Simulation summary

Formula  Symmetry  System  Theory  Result
Al2SnTe  I-42d  -  PET-OMat-S (machine-learned potential)  wavenumber of the lowest-lying optical phonon at the Brillouin zone centre (negative if imaginary) 55.77 cm-1
cesium sodium telluride CsNaTe  No. 187  -  AM05  formation enthalpy -0.9 eV atom⁻¹
calcium zinc telluride CaZn<sub>3</sub>Te<sub>4</sub>  No. 115  -  LDA  effective mass of electrons 0.12 m0
Y4AsSbBi2  P2/m  on the lattice of Sc4AsSbBi2  PBEsol  wavenumber of the lowest-lying optical phonon at the Brillouin zone centre (negative if imaginary) 62.42 cm-1